Simulation summary

TaAlN2 (11-20) surface [P3m1], 4.7 Å thick layer
functional: r2SCAN
remark: doubtful: the gap is so narrow that the bands may be crossed or inverted
theoretical band gap Eg: 0.1 eV

K2PdCdHgCl8 [Cm]
functional: revPBE0
theoretical band gap Eg: 4.2 eV

RbK2H2F [I4/mmm]
functional: LDA
theoretical band gap Eg: 3.4 eV

LaYMn2Al6 [Fm-3m]
functional: PBEsol+DMFT
theoretical band gap Eg: 0.0 eV

Mg5STeSe3 [Cm]
functional: GW (G0W0 from r2SCAN)
theoretical band gap Eg: 3.6 eV

IrPt (001) surface [I41/amd], 15.5 Å thick layer
functional: r2SCAN+SOC
theoretical band gap Eg: 0.0 eV

Cu2AsSe2S [Cmc21], (010) surface, 11.0 Å film
functional: HSE12
theoretical band gap Eg: 0.0 eV

PdAu3In2 (100) surface [C2/m], 12.0 Å thick layer
functional: HSE12s
theoretical band gap Eg: 0.0 eV

K2NiO2 (110) surface [I4/mmm], 8.3 Å thick layer
functional: HSE06
theoretical band gap Eg: 3.8 eV

CuAsF5 [C2/c], sheet, 2 layers
functional: HSEsol
remark: not the ground state
theoretical band gap Eg: 3.5 eV

Cu4C4N4Se3S [R3m]
functional: evGW@r2SCAN
theoretical band gap Eg: 3.5 eV

ZnGa2Se2S2 [P-42m]
functional: r2SCAN0
theoretical band gap Eg: 3.4 eV

AuCu2Zn [F222]
functional: LDA
theoretical band gap Eg: 0.0 eV

Pb6S2TeSe3 [C2]
functional: HSE06
theoretical band gap Eg: 0.9 eV

Sn2GeSi (100) surface [Ama2], 8.5 Å thick hydrogen-passivated film
functional: HSE06
theoretical band gap Eg: 1.4 eV

Pd8Au2Te (100) surface [C2/m], 6.9 Å thick layer
functional: r2SCAN
theoretical band gap Eg: 0.0 eV